CeZrO2S2 in R3m, no. 160 was studied in PBE+D3(BJ), where its V/N equals 18.1 A^3/atom. In_W (site 2 of 2) in ordered W0.75Mo0.25Se2 in Imm2, no. 44 (sublattice concentration 1/6) was studied in optB88-vdW (remark: doubtful), where its net spin magnetisation per cell equals 0.348 Bohr magnetons and its max. atomic spin moment m_s equals 0.075 Bohr magnetons. Within DFT (r2SCAN), monoclinic caustic soda in P2_1/m, no. 11 is found to have a ΔH_f of -1.43 eV/atom. Experiment gives NaOH (rhombic, Cmcm) a formation enthalpy of -425 kJ/mol (298 K). A (10-10)-oriented film of Mg2PtSi (with a thickness of about 7 Å, orientation given in the ordered crystal's own axes) was studied in DFT (PBEsol), where its lattice parameter a equals 4.272 Å, its length of lattice vector b equals 8.474 Å, its average nearest-neighbor distance equals 2.537 Å and its geometric thickness (center to center of the outermost atoms) equals 5.978 Å. Al_Zn (site 2 of 4) in CdZn2S3 in P3m1, no. 156 (sublattice concentration 1/12) was studied in PET-OMat-S (machine-learned potential), where its substitution energy equals 0.12 eV. Within PET-OMat-S (machine-learned potential), a neutral Cu-on-Ni antisite (site 1 of 3) in Ni3Cu3Al2 in P-4m2 (32-atom cell, from the pure elements) is found to have an E_f of 0.45 eV. Bi4SbAs3Se6Te6 in Pm was studied in PBE+D3(BJ), where its V/N equals 28.1 A^3/atom. Within DFT (PBEsol), the (110) face of Si3C in Imm2, no. 44 (16.1 Å slab) is found to have a work function Φ of 4.50 eV. Within DFT (LDA), the (010) face of InGa4As3Sb2 in Cm, no. 8 (8.4 Å slab) is found to have an ionization potential (IP) of 4.86 eV. The (110) face of zinc-blende aluminium arsenide (16.2 Å slab) was studied in DFT (PBE), where its surface formation energy equals 0.71 J/m². Within PET-OMat-S+D3(BJ) (machine-learned potential), ordered Sr0.5Ca0.5H2 in Pmn2_1, no. 31 is found to have a ΔH_f of -0.64 eV/atom. Within WC, neutral Vac_Ta in ferroelectric lithium metatantalate in R3c, no. 161 (40-site supercell) is found to have a net spin magnetisation per cell of 5 Bohr magnetons and a max. atomic spin moment m_s of 0.945 Bohr magnetons. Within rev-vdW-DF2, P_Se in WMoSeTe3 in P3m1, no. 156 (sublattice concentration 1/4) is found to have a lattice parameter a of 3.481 Å, a c-axis lattice parameter of 13.64 Å, a ⟨d⟩ from the doped site to its 3 NNs of 2.429 Å and a relative change in mean atomic volume of -0.992 %. rock-salt zirconium(III) nitride was studied in optB88-vdW, where its average DOS within approximately ±0.4 eV of the Fermi level equals 0.318 states/eV per atom. An atomically thin sheet of ordered MoS0.75Te1.25 in Pm, no. 6 (1L nanosheet) was studied in PBE+D3(BJ) (remark: doubtful), where its work function Φ equals 4.33 eV. Within DFT (PBEsol), the (001) face of face-centered cubic iridium (9.6 Å slab) is found to have a surface formation energy of 3.34 J/m². SnGe2O6 in C2 was studied in MACE-MPA-0+D3(BJ) (machine-learned potential), where its ΔH_f equals -1.74 eV/atom. Within MACE-MPA-0+D3(BJ) (machine-learned potential), the (010) face of ordered Mg0.5Zn0.5O in Pmc2_1, no. 26 (16.8 Å slab) is found to have a surface formation energy of 1.56 J/m². BaSrF2I2 in R-3m, no. 166 was studied in PET-MAD-S 1.6 (machine-learned potential), where its V/N equals 32.0 A^3/atom. Within r2SCAN+D4+SOC, SrFI in P4/nmm, no. 129 is found to have an electron band mass of 0.53 m0. The (11-20) face of ordered CaCl1.5Br0.5 in P-6m2, no. 187 (7.1 Å slab) was studied in DFT (PBEsol), where its average nearest-neighbor distance equals 2.636 Å, its extent of the slab's atomic coordinates along the surface normal equals 6.113 Å and its minimum interatomic distance equals 2.541 Å. Within DFT (PBE), Mo2CrWB16 in P-1, no. 2 is found to have an average DOS within approximately ±0.4 eV of the Fermi level of 0.113 states/eV per atom. Within DFT (PBEsol), Ga_Si (next to 2 Si and 4 Ti) in ordered Hf0.25Ti0.75Si2 in C2, no. 5 (sublattice concentration 1/24) is found to have a substitution energy of 0.09 eV. Neutral Mg_Ti in Mg2TiGeO6 in R3, no. 146 (40-site supercell) was studied in DFT (PBE), where its net spin magnetisation per cell equals 1.999 Bohr magnetons and its max. atomic spin moment m_s equals 0.175 Bohr magnetons.